## the bcc V(110) / fcc Rh(111) junction, listed from the bottom up, strained by up to 2.5%, close-packed rows parallel
LDA + Landauer transport results
remark: the same calculation in r2SCAN missed its lab check; an idealized interface; its magnetic state is unsure
spin-up RA product: 1.29 fΩ m²
spin-down specific resistance: 1.29 fΩ m²

## β-gallium sesquioxide (C2/m, No. 12), C(i) defect, most favourable atomic arrangement for each defect charge
HSE06 results
remark: not checked against measurements
P_min (q = 0), lowest principal value of the elastic dipole tensor Pij (P > 0 for expansion): 9.5 eV
median of the three elastic dipole tensor eigenvalues for the defect with charge 0 (positive when the crystal tends to expand): 13.6 eV
highest principal component of the elastic dipole tensor, P_max (charge state 0, positive for expansion of the host): 23.7 eV

## amorphous In-Ga-Zn oxide (In:Ga:Zn = 4:1:1), Ga atom (with a share of the trapped electrons; neighbours O at 1.83, 1.87 and 1.93 Å; nearest metal Zn at 2.74 Å; 1.57 Å from the defect) at an O vacancy (charge 0; the missing O was bonded to 1 In, 1 Ga and 2 Zn; nearest metals Ga at 1.6 Å, In at 1.7 Å, Zn at 2.4 Å, Zn at 2.5 Å and Zn at 3.5 Å)
HSE06 on r²SCAN geometries results
remark: such values missed their lab check; a learned potential made the glass; the sign means little, as η is near 1
C_Q (e²qQ/h) of ⁷¹Ga: 16.4 MHz
electric-field-gradient (EFG) asymmetry η: 0.96

## gaseous MoF3, name: molybdenum trifluoride
r²SCAN-D4//ωB97X-D3(BJ) results
remark: not checked against measurements
vertical IP: 9.66 eV
adiabatic ionization energy: 9.31 eV
vertical EA: 0.91 eV

## (CH3)3CN adsorbed on Mo(110) precovered with 9.1 O per nm², 1.75 nm² cell
r²SCAN+rVV10//rev-vdW-DF2 results
remark: the same calculation in rev-vdW-DF2 missed its lab check on clean surfaces; the clean surface's cell may differ in width
ΔΔE_ads vs. clean surface (positive = weaker binding): 0.37 eV

## monoclinic P21/c phase of HfO2 with 3.12% of the O atoms removed for charge compensation and 6.25% of the cations replaced by Sr, layer by layer, in adjacent cation planes normal to the b axis of the ferroelectric phase, no external stress, supercell composition Hf30Sr2O62
PBEsol results
orientationally averaged static dielectric constant, clamped cell: 18.0
lowest principal static dielectric constant at constant strain: 15.0
intermediate principal static dielectric constant at constant strain: 18.7
greatest principal value of the static relative permittivity tensor at zero strain change: 20.3

## HI adsorbed on Si-terminated Mo3Si(110)
rev-vdW-DF2 results
remark: this method missed its lab check; some starts fell apart, so it may be short-lived
E_ads (negative if bound): -0.54 eV

## rhombohedral ZnInGaO4 (IGZO) (R3m, No. 160), Al(Ga) defect, ordered structural model, uncharged defect, orientation-averaged
r²SCAN + T-matrix and Boltzmann transport results
remark: this method missed its lab check; the real, disordered material conducts heat much less well
lattice thermal conductivity (LTC) with 1 × 10^17 defects/cm^3 at T = 300 K: 24.8 W/(m·K)
lattice thermal conductivity κL (300 K, 1e18 defects/cm³): 24.8 W/(m·K)
phonon contribution to the thermal conductivity at 300 K with 1 × 10¹⁹ defects per cm³: 24.7 W/(m·K)
κL at 300 K with 1 × 10²⁰ defects/cm³: 24.0 W/(m·K)
κph (T = 300 K, n_def = 1 × 10²¹ cm⁻³): 20.4 W/(m·K)

## amorphous gallium-zinc oxide (1:1 Ga:Zn), Zn atom (neighbours O at 1.85 and 2.04 Å; nearest metal Ga at 2.76 Å; 2.39 Å from the defect) with the most spin in its sphere at an O vacancy holding one H (charge 0; as H on metal; the missing O was bonded to 2 Ga and 1 Zn; nearest metals Ga at 1.8 Å, Ga at 2.0 Å, Zn at 2.4 Å, Ga at 3.6 Å and Ga at 3.7 Å)
r²SCAN results
remark: a learned potential made the glass; this form is never the stable one in HSE06
integrated s spin density within the atom's PAW sphere: 0.148 electrons
atomic p spin population (PAW sphere): 0.077 electrons
net spin of d character in the atom's projector augmented-wave sphere: -0.005 electrons

## conversion of Ni(PF3)4(g) + Si2H6(g) into NiSi2(s) + 4 PF3(g) + 3 H2(g)
ωB97M(2) with measured sublimation enthalpies and rev-vdW-DF2's formation energy of the solid results
remark: the same calculation in ωB97M-V missed its lab check
ΔrH(298 K): 2.12 eV

## amorphous solid W80C20, structure obtained by quenching the liquid
PBEsol results
remark: a learned potential made the glass
electronic DOS N(εF) per atom: 0.56 states/(eV atom)

## the gas-phase reaction PtCl → Pt + Cl
a collision-limit estimate on ωB97M-V//PBE0-D3(BJ) results
remark: not checked against measurements; spin-orbit coupling is treated only roughly; a ground state's spin is unsure; the program warned about an electronic state
upper-bound log10 k(p→∞) at 200 °C, with k in s⁻¹: -17.6
upper-bound log10 k(p→∞) at 300 °C, with k in s⁻¹: -11.9
upper-bound log10 k(p→∞) at 400 °C, with k in s⁻¹: -7.9

## reaction FeF(CO)⁺(g) → Fe(CO)(g) + F⁺(g)
ωB97M-V//ωB97X-D3(BJ) results
remark: not checked against measurements; a ground state's spin is unsure
dissociation energy at 0 K: 15.43 eV

## Ni at the fcc Cu Σ5 (310)[001] symmetric tilt GB, solute swapped for a Cu atom 1.6 Å from the plane of the boundary, one per 0.81 nm² of boundary area
r²SCAN results
remark: this method missed its lab check
E_seg relative to a substitutional site in bulk Cu (negative if bound): 0.09 eV

## reaction Rh(MeCp)(chd)(g) + 1/4 CH3CH2OH(g) → Rh(s) + C6H6(g) + 1/4 CH2CO(g) + 3 C2H2(g) + 2 H2(g), chd: 1,3-cyclohexadiene
RPBE//rev-vdW-DF2 results
remark: this method missed its lab check, putting depositions too far uphill
reaction energy (electronic): 6.52 eV
ΔG_rxn (200 °C, each gas at 1 bar): 2.20 eV
ΔG_rxn (300 °C, each gas at 1 bar): 1.44 eV
ΔG_rxn (400 °C, each gas at 1 bar): 0.69 eV

## unsupported (-111) nanosheet comprising 6 cationic layers of m-Hf0.5Zr0.5O2 (P21/c), Hf and Zr in alternate planes, bare, doped with 2 La for Hf and 1 O vacancy per 44 Å² cell, dopants in the outermost cation layer
one-shot HSE06 on r²SCAN+rVV10 orbitals and geometries results
remark: not checked against measurements; the k-mesh can miss a band edge
dopant-side surface ionization potential: 5.98 eV
ionisation energy of the far face: 7.59 eV
electron affinity χ on the dopant side: 1.05 eV
electron affinity (EA) at the face farther from the dopants: 2.66 eV
calculated band gap (counting any surface states): 4.93 eV

## clean InP(110), reaction Si (adatom) + In (top layer) → Si (top layer) + In (adatom) (incorporation of an adatom), 1.47 nm² cell
r²SCAN+rVV10 results
Bader charge of the Si atom (as an adatom): 0.37 e
Bader charge of the Si atom (in the top layer): 1.25 e

## amorphous Si3N4 with 4.3 NH2 and 4.3 NH per 100 Å² of surface, (cyclopentadienyl)tris(dimethylamido)hafnium adsorbed on a full inhibitor layer of 2,2,6,6-tetramethyl-3,5-heptanedione (enol) (bound by Hthd + NH2* → C11H19O2* + NH3; 1.7 per nm²), less one molecule per cell,, lateral cell area: 1.16 nm²
transition-state theory on rev-vdW-DF2//r²SCAN+rVV10 results
remark: not checked against measurements; one patch of a glass that a learned potential made; the reference layer relaxed to a lower form; the slab has a lower form; with estimated vibrations
Ea(molecular desorption, 250 °C) in the Arrhenius rate law: 0.71 eV
log10 of the molecular desorption rate constant in s⁻¹ at 150 °C: 10.6
log10 of the molecular desorption rate constant in s⁻¹ at 250 °C: 12.3

## a-Al2O3 surface, OH coverage 7.2 nm⁻², etch step *Al + *OH + HF(g) + HF(g) → *Al-F + HF(g) + H2O(g) (HF turning OH into H2O, with a second HF as the proton's relay), lateral cell area of 1.11 nm²
rev-vdW-DF2//r²SCAN+rVV10 results
remark: not checked against measurements; one patch of a glass that a learned potential made; the surface is metastable, as it has a lower form
reaction energy ΔE = E(separated products) − E(separated reactants): -0.63 eV
reaction energy from the separated reactants to the separated products, at the best site found: -0.68 eV
ΔE_rxn (separated reactants → adsorbed products, before desorption): -1.58 eV
combined desorption energy of the two gas-phase products: 0.96 eV

## orthorhombic molybdenum hemicarbide, crystal structure from r2SCAN, cell edges a, c, b in order of increasing length
r²SCAN + SOC results
average carrier speed at the Fermi level: 4.54 ×10⁵ m/s

## WCl4 adsorbed on W(110)
detailed balance with unit sticking on RPBE//rev-vdW-DF2 results
remark: the same calculation in rev-vdW-DF2 missed its lab check on binding energies
base-10 logarithm of the desorption rate constant in s⁻¹ at 200 °C: -16.3
base-10 logarithm of the desorption rate constant in s⁻¹ at 300 °C: -10.2
base-10 logarithm of the desorption rate constant in s⁻¹ at 400 °C: -6.0

## orthorhombic Ca1 Ge2 Ni1 (Cmcm, No. 63), at the r2SCAN equilibrium geometry, lattice constants ordered c < a < b
LAK results
ballistic-limit conductance per cross-sectional area, current crossing the (111) plane: 0.579 ×10¹⁵ S/m²

## Pca2_1 ZrO2:(Gd,Si) with 12.5% Gd and 6.25% Si on the cation sublattice and 3.12% charge-compensating V_O on the O sublattice, cell and ions relaxed to zero stress, single Zr26Gd4Si2O62 SQS cell, single-domain state, 1 along the long axis, 3 along P measured from the fluorite phase
LDA results
remark: not checked against measurements; the polar phase is strongly distorted
31 component of the piezoelectric strain tensor d: 4.1 pm/V
32 component of the piezoelectric strain tensor d: -1.7 pm/V
15 component of the piezoelectric strain tensor d: 4.9 pm/V
24 component of the piezoelectric strain tensor d: 13.0 pm/V

## Ce-alloyed polar Pca2₁ ZrO2 with Ce on 3.12% of cation sites, unstressed, one Zr31CeO64 SQS, +P to −P along the lowest unconstrained path located, 32 f.u. switched
HSE06 on r²SCAN+rVV10 geometries results
remark: not checked against measurements
polarization reversal barrier: 34.9 meV per formula unit